Calculated properties

compound	system	theory	remark	result
aqueous cleavage of the Si-Si bond of SiF-Si at a corner of a ten-atom cage cut from silicon and capped with H, as on a (111) face (a cluster model of silicon) by HF with H3O⁺	3 more waters included explicitly, 1 mol dm⁻³ etchant with its components already associated, proceeds associatively, not by the lowest path found	PBE0-D3(BJ)/SMD//B3LYP-D4	this method missed its lab check; rough, as a constrained structure stands in for a saddle	Gibbs energy of activation at 25 °C taken as the largest increase from the reactants or any preceding minimum 135.2 kJ mol⁻¹
reaction of HF with Si(OH)2F–OSiH3 (model compound for SiO2) that cleaves the Si–O linkage in aqueous solution	+1 explicit H2O, [etchant] = 1 M, associative route	DLPNO-CCSD(T)/CBS//B3LYP-D4 plus ωB97M-V/SMD solvation	this method missed its lab check	Gibbs energy of activation at 25 °C taken as the largest increase from the reactants or any preceding minimum 65.8 kJ mol⁻¹; log10 of the pseudo-first-order Eyring rate constant per bond in s⁻¹ at 25 °C and 1 mol/L etchant 1.3
the aqueous cleavage of the Ge-O bond of Ge(OH)3-OSiH3 (a cluster model of SiGe's oxide) by oxalic acid	3 further explicit waters, etchant at 1 mol/L, an alternative to the lowest path found, associative path	PBE0-D3(BJ)/SMD//B3LYP-D4	this method missed its lab check	Gibbs energy of activation at 25 °C taken as the largest increase from the reactants or any preceding minimum 52.2 kJ mol⁻¹
HF-induced splitting of AlF2(H2O)-NHAl(OH)2(H2O) (AlN model cluster) at its Al–N bond with H3O⁺ as co-reactant under aqueous conditions	3 additional explicit water molecules, 1 M preassociated etchant, incoming ligand binds to the metal first	ωB97M-V/C-PCM//B3LYP-D4	this method missed its lab check; the metal has fewer neighbors than in many solids, so may react far more easily than its film; the metal may hold too few waters; ωB97M-V's barriers on metals are below measured ones; forms with a further bridge, which can be much lower, were left out	Gibbs energy of activation at 25 °C taken as the largest increase from the reactants or any preceding minimum 39.8 kJ mol⁻¹; log10 k (Eyring, per bond, k in s⁻¹, 25 °C, 1 M preassociated etchant) 5.8
aqueous cleavage of the Si-O bond of Si(OH)2-O in the ring Si(OH)2O(SiH2O)4 (a cluster model of SiO2) by HF2⁻ with NH4⁺	associative route in 1 M pre-associated etchant with 3 extra explicit solvent waters	ωB97M-V/C-PCM//B3LYP-D4	this method missed its lab check	Gibbs energy of activation at 25 °C taken as the largest increase from the reactants or any preceding minimum 42.8 kJ mol⁻¹; log10 k (Eyring, per bond, k in s⁻¹, 25 °C, 1 M preassociated etchant) 5.3
aqueous Si–N bond hydrolysis in the silicon nitride model cluster Si(NHSiH3)3-NH2 with assistance from H2PO4⁻	explicit solvation by 3 further H2O, 1 mol dm⁻³ etchant, associative mechanism as an alternative to the lowest route found	ωB97M-V/SMD//B3LYP-D4	this method missed its lab check; ωB97M-V's Si-N barriers are far below those from measured etch rates	Gibbs energy of activation at 25 °C taken as the largest increase from the reactants or any preceding minimum 54.8 kJ mol⁻¹
cleavage of the Si-N bond in Si(OH)3-NHSiH3 (a Si3N4 model cluster) by aqueous F⁻	explicit solvation by 2 further H2O, 1 mol dm⁻³ etchant, by an associative mechanism	ωB97M-V/SMD//B3LYP-D4	this method missed its lab check; ωB97M-V's Si-N barriers are far below those from measured etch rates	Gibbs energy of activation at 25 °C taken as the largest increase from the reactants or any preceding minimum 50.6 kJ mol⁻¹; log10 of the pseudo-first-order Eyring rate constant per bond in s⁻¹ at 25 °C and 1 mol/L etchant 3.9; Eyring log(k2/M⁻¹ s⁻¹) per bond at 25 °C and infinite dilution 4.0
Ge-Ge bond of the germanium cluster model GeH(OH)2-GeH3 undergoing oxidation by H2O2 plus HF in aqueous solution	+3 explicit H2O, [preassociated etchant] = 1 M, stepwise oxidation	PBE0-D3(BJ)/SMD//B3LYP-D4	this method missed its lab check; ωB97M-V's barriers for Ge and SiGe are far above those from measured etch rates	Gibbs energy of activation at 25 °C taken as the largest increase from the reactants or any preceding minimum 109.8 kJ mol⁻¹; log10 k (Eyring, per bond, k in s⁻¹, 25 °C, 1 M preassociated etchant) -6.4
Si-Si bond scission by HF(aq) in Si(OH)3-Si(GeH3)3 (a molecular model of SiGe)	explicit solvation by 3 further H2O, 1 mol dm⁻³ etchant, by an associative mechanism	r2SCAN-D4/SMD//B3LYP-D4	this method missed its lab check	Gibbs energy of activation at 25 °C taken as the largest increase from the reactants or any preceding minimum 54.3 kJ mol⁻¹; log10 of the pseudo-first-order Eyring rate constant per bond in s⁻¹ at 25 °C and 1 mol/L etchant 3.3
F⁻-assisted Si–Ge bond oxidation by H2O2 in water for the Si(OH)3-GeH3 cluster model of SiGe	+3 explicit H2O, [preassociated etchant] = 1 M, stepwise oxidation	ωB97M-V/C-PCM//B3LYP-D4	this method missed its lab check; ωB97M-V's barriers for Ge and SiGe are far above those from measured etch rates	Gibbs energy of activation at 25 °C taken as the largest increase from the reactants or any preceding minimum 49.5 kJ mol⁻¹; log10 k (Eyring, per bond, k in s⁻¹, 25 °C, 1 M preassociated etchant) 4.1
Si–N bond-breaking reaction between HF2⁻ and SiF2-NH in the Si3N4 model ring SiF2NH(SiH2NH)3 under aqueous conditions	explicit solvation by 3 further H2O, 1 mol dm⁻³ etchant, associative mechanism as an alternative to the lowest route found	ωB97M-V/SMD//B3LYP-D4	this method missed its lab check; ωB97M-V's Si-N barriers are far below those from measured etch rates	Gibbs energy of activation at 25 °C taken as the largest increase from the reactants or any preceding minimum 28.4 kJ mol⁻¹
GeH(OH)2-SiH3 + HF2⁻ + NH4⁺ reaction (aqueous, Ge-Si cleavage, SiGe cluster model)	associative route in 1 M pre-associated etchant with 3 extra explicit solvent waters	r2SCAN-D4/SMD//B3LYP-D4	this method missed its lab check; ωB97M-V's barriers for Ge and SiGe are far above those from measured etch rates	Gibbs energy of activation at 25 °C taken as the largest increase from the reactants or any preceding minimum 142.8 kJ mol⁻¹; log10 k (Eyring, per bond, k in s⁻¹, 25 °C, 1 M preassociated etchant) -12.2